First-principles data

[DFT-r2SCAN] hexagonal Ba2Mg6Sn3(10-10) slab (P-62m), 22.7 Å thick layer: mean nearest-neighbour distance = 3.036 Å, slab thickness between the outermost nuclei = 20.91 Å, smallest interatomic separation = 2.840 Å
[GAM] trigonal CaPtSn (P31m), neutral C interstitial, 27-atom simulation cell, with respect to the elemental phases (remark: doubtful: it includes the strain energy of another functional's geometry): defect formation energy = 3.26 eV
[DFT-PBEsol] orthorhombic SrZrSe3(010) slab (Pnma), 5.9 Å thick layer: ionization energy = 5.66 eV
[DFT-HSE06] WPt2 (Immm), Si substituting for W, 1 in 9 (remark: doubtful: it includes the strain energy of another functional's geometry): substitution energy E_sub = 0.35 eV
[DFT-PBEsol] monoclinic Zr3Sc5Fe2Co6 (C2) (remark: doubtful: it relaxed to a cell whose proportions differ from the given one's by over 8%): mean atomic volume = 14.9 Å3/atom
[DFT-PBEsol] rhombohedral BaCu2In (R-3m): elastic tensor component C13 = 19.50 GPa, elastic tensor component C33 = 65.60 GPa, elastic tensor component C44 = 10.89 GPa, Hill-averaged Poisson ratio = 0.322, polycrystalline longitudinal sound velocity = 3.431 km/s, S-wave velocity of the polycrystalline material = 1.760 km/s
[BEEF-vdW] tetragonal Cu4MnTe4(001) slab (I-42m), 17.7 Å thick layer: work function φ = 4.77 eV
[HISS+SOC] monoclinic AcLaS4(010) slab (Cm), 12.9 Å thick layer: calculated smallest direct gap = 3.432 eV